Computed values

We ran r²SCAN on BiAlF6 (space group R-3) and found that its formation energy per atom is -3.21 eV per atom. We ran r²SCAN on ordered Al0.8Ga0.2As (space group I-4) and found that its formation energy per atom is -0.60 eV per atom. When cubic Laves phase PuPt2 is calculated with MACE-MPA-0 (machine-learned potential), the formation energy per atom is -0.93 eV per atom. In the lab, it shows a formation enthalpy of -190 kJ/mol, or -0.656 eV/atom (298 K, Knudsen effusion mass spectrometry). We ran HSE06 on YPd4Cu2Ga (space group R-3m) (remark: doubtful: it includes the strain energy of another functional's geometry) and found that its formation energy per atom is -0.68 eV per atom.